Crystal; Case; Method; Result
product complex of the gas-phase ligand exchange Ni(tmeda)Cl2 + Al(CH3)3 → Ni(tmeda)(CH3)Cl + Al(CH3)2Cl; "triplet; tmeda: tetramethylethylenediamine"; ωB97X-V; "interatomic distance R(Ni-Cl) for the bond cleaved during the reaction 2.49 Å; Ni-Cl MBO (bond broken on reaction) 0.34; interatomic distance R(Al-C) for the bond cleaved during the reaction 4.07 Å; Al-C MBO (bond broken on reaction) 0.00; Ni-C bond distance (bond that forms during the reaction) 2.00 Å; Ni-C Mayer bond order (bond formed by the reaction) 0.92"
vapor-phase conversion of NiCl2 and SiH2Cl2 into NiHCl and SiHCl3 by exchange of ligands; -; ωB97X-D3(BJ); "length of the first reactant's nickel–chlorine bond undergoing reaction 2.07 Å; BO_Mayer(Ni–Cl) of the reacting bond in reactant 1 1.15; Ni partial charge in the first reactant (Hirshfeld scheme) 0.41 e; r(Si-H) for the reacting bond of reactant 2 1.47 Å; Mayer bond order of the reacting Si-H bond in the second reactant 0.94; net atomic charge of Si in the second reactant from Hirshfeld analysis 0.35 e"